Computed values

Crystal	System	Theory	Remark	Result
Si(100) (2×1) reconstructed surface with every dimer atom capped by one H	reaction PH3 → PH2* + H* (opening one of the surface's Si-Si bonds), 1.18 nm² cell, gas at 10 Pa	transition-state theory on r2SCAN+rVV10	this method missed its lab check on sticking probabilities	Arrhenius activation energy of the reaction from the adsorbed state (250 °C) 1.48 eV; log10 of the prefactor of the reaction from the adsorbed state in s⁻¹ (250 °C) 11.4; log10 of the rate constant of the reaction from the adsorbed state in s⁻¹ (250 °C) -2.9; log10 of the reverse rate constant in s⁻¹ (250 °C) -3.3; log10 of the forward rate per site in s⁻¹, ignoring the reverse reaction (250 °C) -11.8
clean Ru(0001)	reaction Ru(tmm)(CO)3 → Ru(tmm)(CO)2* + CO* (Ru(tmm)(CO)3 = tricarbonyl(trimethylenemethane)ruthenium) at a full inhibitor layer of iodoethane (bound by EtI → C2H4* + I* + ½ H2; 2.5 per nm²), less one molecule per cell,, 1.57 nm² cell, gas at 10 Pa	transition-state theory on rev-vdW-DF2//r2SCAN+rVV10	not checked against measurements; from a constrained structure, not a true saddle; the inhibitors move aside, over an unknown barrier; with estimated vibrations	Arrhenius activation energy of the reaction from the adsorbed state (250 °C) 0.41 eV; log10 of the rate constant of the reaction from the adsorbed state in s⁻¹ (250 °C) 9.1; log10 of the reverse rate constant in s⁻¹ (250 °C) 11.1; log10 of the forward rate per site in s⁻¹, ignoring the reverse reaction (250 °C) 4.2
clean W(110)	reaction TaCl5 → TaCl4* + Cl* at a full inhibitor layer of (dimethylamino)trimethylsilane (bound by SiMe3(NMe2) → SiC5H14N* + ½ H2; 2.0 per nm²), 1.48 nm² cell, gas at 10 Pa	transition-state theory on optB88-vdW//r2SCAN+rVV10	not checked against measurements; from a constrained structure, not a true saddle; the inhibitors move aside, over an unknown barrier; the top may be a constrained point on the way into the layer; with estimated vibrations	Arrhenius activation energy of the reaction from the adsorbed state (400 °C) 0.32 eV; log10 of the rate constant of the reaction from the adsorbed state in s⁻¹ (400 °C) 11.2; log10 of the reverse rate constant in s⁻¹ (400 °C) -5.1; log10 of the reaction probability per collision (400 °C) -1.5
methylated amorphous SiO$_{2}$ as a model for SiOCH, with 2.8 Si–CH$_{3}$ nm⁻² and 1.4 OH nm⁻²	reaction OH* + aniline → NHPh* + H2O, 1.45 nm² cell, gas at 10 Pa	transition-state theory on ωB97M-V//r2SCAN+rVV10	r2SCAN+rVV10 missed its lab check on sticking probabilities; one patch of a glass that a learned potential made; the slab may have a lower form; with estimated vibrations	Arrhenius activation energy of the reaction from the adsorbed state (250 °C) 1.71 eV; log10 of the rate constant of the reaction from the adsorbed state in s⁻¹ (250 °C) -4.6; log10 of the reverse rate constant in s⁻¹ (250 °C) 2.3; log10 of the reaction probability per collision (250 °C) -13.8
amorphous Al$_{2}$O$_{3}$ with 7.2×10¹⁴ OH/cm²	reaction O-H* + MoO2Cl2 → O-MoO2Cl* + HCl at a full inhibitor layer of butylamine (bound by BuNH2 + OH* → C4H10N* + H2O; 3.6 per nm²), less one molecule per cell,, 1.11 nm² cell, gas at 10 Pa	transition-state theory on rev-vdW-DF2//r2SCAN+rVV10	not checked against measurements; an unconfirmed saddle; one patch of a glass that a learned potential made; the slab has a lower form; with estimated vibrations	Arrhenius activation energy of the reaction from the adsorbed state (400 °C) 0.69 eV; log10 of the rate constant of the reaction from the adsorbed state in s⁻¹ (400 °C) 8.1; log10 of the reverse rate constant in s⁻¹ (400 °C) 8.9; log10 of the reaction probability per collision (400 °C) -2.0
amorphous HfO$_{2}$ with 6.7×10¹⁴ OH/cm²	reaction O-H* + MoO2Cl2 → O-MoO2Cl* + HCl at a full inhibitor layer of 3-hexyne (bound by hexyne + H* → C6H11*; 2.5 per nm²), 1.19 nm² cell, gas at 10 Pa	transition-state theory on optB88-vdW//r2SCAN+rVV10	not checked against measurements; an unconfirmed saddle; one patch of a glass that a learned potential made; with estimated vibrations	Arrhenius activation energy of the reaction from the adsorbed state (400 °C) 0.55 eV; log10 of the rate constant of the reaction from the adsorbed state in s⁻¹ (400 °C) 7.7; log10 of the reaction probability per collision (400 °C) -6.1
a-Si$_{3}$N$_{4}$ surface bearing 4.3 NH$_{2}$ groups and 4.3 NH groups per nm²	reaction N-H* + Hf(NMe2)4 → N-Hf(NMe2)3* + HNMe2 (Hf(NMe2)4 = tetrakis(dimethylamido)hafnium), 1.16 nm² cell, gas at 10 Pa	transition-state theory on r2SCAN+rVV10	this method missed its lab check on sticking probabilities; crowded by its periodic images; its edge-sharing tetrahedra may be unusually reactive; one patch of a glass that a learned potential made; the adsorbed molecule has a nearly broken bond; the slab has a lower form	Arrhenius activation energy of the reaction from the adsorbed state (250 °C) 0.24 eV; log10 of the prefactor of the reaction from the adsorbed state in s⁻¹ (250 °C) 13.1; log10 of the rate constant of the reaction from the adsorbed state in s⁻¹ (250 °C) 10.8
bare Co(0001)	reaction AlMe2(OiPr) → C5H12AlO* + H* (by C-H scission; AlMe2(OiPr) = isopropoxodimethylaluminium), 0.84 nm² cell, gas at 10 Pa	transition-state theory on optB88-vdW//r2SCAN+rVV10	r2SCAN+rVV10 missed its lab check on sticking probabilities; with estimated vibrations	Arrhenius activation energy of the reaction from the adsorbed state (250 °C) 0.40 eV; log10 of the rate constant of the reaction from the adsorbed state in s⁻¹ (250 °C) 8.2; log10 of the reverse rate constant in s⁻¹ (250 °C) 3.9; log10 of the reaction probability per collision (250 °C) 0.0
clean Mo(110)	reaction Mo(cht)(CO)3 → Mo(cht)(CO)2* + CO* (Mo(cht)(CO)3 = tricarbonyl(cycloheptatriene)molybdenum) at a full inhibitor layer of 3-hexyne (bound by hexyne → C6H9* + ½ H2; 3.3 per nm²), 1.54 nm² cell, gas at 10 Pa	transition-state theory on optB88-vdW//r2SCAN+rVV10	not checked against measurements; a spectator ligand has slipped on or left its metal; an unconfirmed saddle; with estimated vibrations	Arrhenius activation energy of the reaction from the adsorbed state (250 °C) 2.24 eV; log10 of the rate constant of the reaction from the adsorbed state in s⁻¹ (250 °C) -11.9; log10 of the reverse rate constant in s⁻¹ (250 °C) -6.3; log10 of the reaction probability per collision (250 °C) -23.1
TiN (100), bare	reaction [C2H3O2]* + TiCl4 → Cl* + [C2H3O2]TiCl3* at a full inhibitor layer of acetic acid (bound by AcOH → C2H3O2* + ½ H2; 5.6 per nm²), 1.78 nm² cell, gas at 10 Pa	transition-state theory on r2SCAN+rVV10	not checked against measurements; an unconfirmed saddle; the adsorbed precursor is ionized, so this holds only at about one per cell; with estimated vibrations	Arrhenius activation energy of the reaction from the adsorbed state (250 °C) 0.50 eV; log10 of the prefactor of the reaction from the adsorbed state in s⁻¹ (250 °C) 11.1; log10 of the rate constant of the reaction from the adsorbed state in s⁻¹ (250 °C) 6.2; log10 of the forward rate per site in s⁻¹, ignoring the reverse reaction (250 °C) 0.7
clean Cu(100)	reaction SiMe3(NMe2) → C5H14NSi* + H* (by C-H scission; SiMe3(NMe2) = (dimethylamino)trimethylsilane), 1.01 nm² cell, gas at 10 Pa	transition-state theory on optB88-vdW//r2SCAN+rVV10	r2SCAN+rVV10 missed its lab check on sticking probabilities	Arrhenius activation energy of the reaction from the adsorbed state (250 °C) 1.19 eV; log10 of the rate constant of the reaction from the adsorbed state in s⁻¹ (250 °C) 0.7; log10 of the reverse rate constant in s⁻¹ (250 °C) 6.0; log10 of the reaction probability per collision (250 °C) -9.2
4H-SiC(0001) slab with every top-layer silicon atom terminated by one hydrogen atom	reaction Si-H* + aniline → Si-NHPh* + H2, 0.98 nm² cell, gas at 10 Pa	transition-state theory on HSE06-D3(BJ)//r2SCAN+rVV10	r2SCAN+rVV10 missed its lab check on sticking probabilities; on the hexagonally stacked one of this polytype's two terraces	Arrhenius activation energy of the reaction from the adsorbed state (250 °C) 1.85 eV; log10 of the rate constant of the reaction from the adsorbed state in s⁻¹ (250 °C) -6.6; log10 of the reverse rate constant in s⁻¹ (250 °C) -8.6; log10 of the reaction probability per collision (250 °C) -18.4